First-principles data

When the reaction Sr-O + H2O → Sr-OH + H-O of one molecule with one Sr-O bond in amorphous-phase SrTiO$_{3}$ (at one 2.63 Å bond picked for a low transition state, with the attacked Sr bonded to 7 O, and the leaving O to 1 Ti and 3 Sr at angles of 90°, 118° and 145° to the bond, in the product) is calculated with r2SCAN+rVV10 (remark: a learned potential made the glass; other bonds change too; the attacked bond doesn't fully break), the q$_{Bader}$(attacked Sr) is 1.62 e, the QTAIM charge of the leaving O atom is -1.36 e, the net atomic charge of the molecule's O from Bader analysis is -1.37 e and the partial charge (Bader) on the transferred H is 0.61 e.